compound	system	method	result
isolated neutral Ga–As atom pair	lowest electronic state found, positive if the As end is positive	scalar-relativistic r2SCAN	dipole moment (0.25 Å apart) 2.85 D; dipole moment (0.3 Å apart) 0.16 D; dipole moment (0.35 Å apart) 0.21 D; dipole moment (0.4 Å apart) 0.28 D; dipole moment (0.45 Å apart) 1.53 D; dipole moment (0.5 Å apart) 0.97 D
isolated neutral Ge–Pt atom pair	lowest electronic state found, positive if the Pt end is positive	scalar-relativistic r2SCAN	dipole moment (1.4 Å apart) -0.91 D; dipole moment (1.5 Å apart) -0.69 D; dipole moment (1.6 Å apart) -0.59 D; dipole moment (1.8 Å apart) -0.65 D; dipole moment (2 Å apart) -0.98 D
gaseous CrCl2	-	PBE0-D3(BJ)	dipole moment 2.44 D; HOMO energy -7.72 eV; calculated HOMO-LUMO gap 3.69 eV; zero-point energy 5.4 kJ/mol; standard entropy at 298 K 306 J/(mol K); harmonic wavenumber of the strongest infrared band 487 cm-1
gaseous SiHEt3	name: triethylsilane	ωB97M-V without VV10//ωB97X-D3(BJ)	dipole moment 0.59 D
isolated neutral Zn–In atom pair	lowest electronic state found, positive if the In end is positive	scalar-relativistic r2SCAN	dipole moment (0.3 Å apart) -1.37 D; dipole moment (0.35 Å apart) 0.53 D; dipole moment (0.4 Å apart) -0.48 D; dipole moment (0.45 Å apart) -0.11 D; dipole moment (0.5 Å apart) -1.24 D; dipole moment (0.6 Å apart) -1.79 D
isolated neutral Pd–Sb atom pair	lowest electronic state found, positive if the Sb end is positive	scalar-relativistic r2SCAN	dipole moment (1.4 Å apart) 0.32 D; dipole moment (1.5 Å apart) -0.16 D; dipole moment (1.6 Å apart) -0.53 D; dipole moment (1.8 Å apart) -0.49 D; dipole moment (2 Å apart) -0.61 D; dipole moment (2.2 Å apart) -1.64 D
gaseous YCp2(NH2)	-	PBE0-D3(BJ)	dipole moment 0.34 D; HOMO energy -6.39 eV; calculated HOMO-LUMO gap 5.27 eV; zero-point energy 503.7 kJ/mol; standard entropy at 298 K 456 J/(mol K); harmonic wavenumber of the strongest infrared band 790 cm-1
gaseous n-C4H10	name: butane	ωB97M-V without VV10//ωB97X-D3(BJ)	dipole moment 0.00 D; mean static electronic polarizability 8.03 Å³
gaseous NbBr4Cl	-	ωB97X-D3(BJ)	dipole moment 0.11 D
gaseous AlH(NEtMe)	name: (ethylmethylamido)hydridoaluminium	ωB97M-V without VV10//ωB97X-D3(BJ)	dipole moment 1.28 D
isolated neutral Zn–Mo atom pair	lowest electronic state found, positive if the Mo end is positive	scalar-relativistic r2SCAN	dipole moment (2.2 Å apart) 0.51 D; dipole moment (2.4 Å apart) 0.47 D; dipole moment (2.6 Å apart) 0.40 D
isolated neutral P–Rh atom pair	lowest electronic state found, positive if the Rh end is positive	scalar-relativistic r2SCAN	dipole moment (1.8 Å apart) 0.59 D; dipole moment (2 Å apart) 1.79 D